gas-phase reaction Se(NEt2)2 + H2O → Se(NEt2)(OH) + HNEt2 by PBE0-D3(BJ) (remark: not checked against measurements) => reaction enthalpy at 298 K 19.5 kJ/mol, reaction entropy at 298 K and 1 bar 42 J/(mol K)
gas-phase reaction Al(dmap)I2 → Al(CH3)I2 + CH3N(CH3)CH2CHO, dmap: 1-dimethylamino-2-propoxide by ωB97M(2)//PBE0-D3(BJ) (remark: not checked against measurements) => reaction enthalpy at 298 K 299.5 kJ/mol
the gas-phase reaction Al(acac)I2 → Al(CH3C(O)CHC(CH2)O)I2 + H, acac: acetylacetonate by ωB97M-V//PBE0-D3(BJ) (remark: not checked against measurements) => reaction enthalpy at 298 K 392.5 kJ/mol
the gas-phase reaction SiCl(CH3)3 + Si(O)(OSiH3)2 → Si(CH3)3(OSiCl(OSiH3)2), second reactant: a molecular model of a silanone, which is an Si=O; surface modeled: silica by PBE0-D3(BJ)//ωB97X-D3(BJ) (remark: not checked against measurements) => reaction enthalpy at 298 K -306.0 kJ/mol
gas-phase reaction CdMe2 + HF → CdMeF + CH4 by ωB97M-V//PBE0-D3(BJ) (remark: not checked against measurements) => reaction enthalpy at 298 K -86.1 kJ/mol, Gibbs energy of reaction at 298 K and 1 bar -84 kJ/mol, Gibbs energy of reaction at 500 K and 1 bar -83 kJ/mol, Gibbs energy of reaction at 700 K and 1 bar -82 kJ/mol
the gas-phase reaction SiHMe3 + NH3 → SiMe3(NH2) + H2 by CCSD(T)//PBE0-D3(BJ) => reaction enthalpy at 298 K -46.0 kJ/mol
the gas-phase reaction GaCl2(NMe2) → GaHCl2 + MeN=CH2 by ωB97M-V//PBE0-D3(BJ) (remark: not checked against measurements) => reaction enthalpy at 298 K 128.2 kJ/mol, Gibbs energy of reaction at 298 K and 1 bar 78 kJ/mol, Gibbs energy of reaction at 500 K and 1 bar 43 kJ/mol, Gibbs energy of reaction at 700 K and 1 bar 7 kJ/mol
the gas-phase reaction SiH3(NHEt) → SiH2 + EtNH2 by ωB97M-V//PBE0-D3(BJ) (remark: not checked against measurements) => reaction enthalpy at 298 K 270.2 kJ/mol, Gibbs energy of reaction at 298 K and 1 bar 227 kJ/mol, Gibbs energy of reaction at 500 K and 1 bar 196 kJ/mol, Gibbs energy of reaction at 700 K and 1 bar 166 kJ/mol
gas-phase reaction AlH2(CH3) → AlH + CH4 by ωB97M-V//PBE0-D3(BJ) (remark: not checked against measurements) => reaction enthalpy at 298 K 107.8 kJ/mol
gas-phase reaction Mn(iPr-amd)2 + HF → MnF(iPr-amd) + HiPr-amd, iPr-amd: N,N'-diisopropylacetamidinato by ωB97M-V//PBE0-D3(BJ) (remark: not checked against measurements) => reaction enthalpy at 298 K -0.9 kJ/mol, Gibbs energy of reaction at 298 K and 1 bar -18 kJ/mol, Gibbs energy of reaction at 500 K and 1 bar -32 kJ/mol, Gibbs energy of reaction at 700 K and 1 bar -45 kJ/mol
gas-phase reaction AlH2(iBu) → AlH3 + Me2C=CH2 by r2SCAN-D4//PBE0-D3(BJ) (remark: not checked against measurements) => reaction enthalpy at 298 K 104.8 kJ/mol
gas-phase reaction SiH3(OiPr) → SiH2 + iPrOH by ωB97M(2)//PBE0-D3(BJ) (remark: not checked against measurements) => reaction enthalpy at 298 K 314.5 kJ/mol
gas-phase reaction Al(CH3)ClI → Al(CH3)Cl + I by ωB97M(2)//PBE0-D3(BJ) (remark: not checked against measurements) => reaction enthalpy at 298 K 349.0 kJ/mol
the gas-phase reaction WF6 + SiH4 → WHF5 + SiH3F by CCSD(T)//PBE0-D3(BJ) (remark: not checked against measurements) => reaction enthalpy at 298 K 48.0 kJ/mol
gas-phase reaction Hf(NEt2)(OMe)3 → HfH(OMe)3 + EtN=CHMe by r2SCAN-D4//PBE0-D3(BJ) (remark: not checked against measurements) => reaction enthalpy at 298 K 166.6 kJ/mol
gas-phase ligand exchange Ti(N(CH3)2)2Cl2 + AlH3 → TiH(N(CH3)2)Cl2 + AlH2(N(CH3)2) by CCSD(T)//ωB97X-D3(BJ) (remark: not checked against measurements) => reaction enthalpy at 298 K 35.8 kJ/mol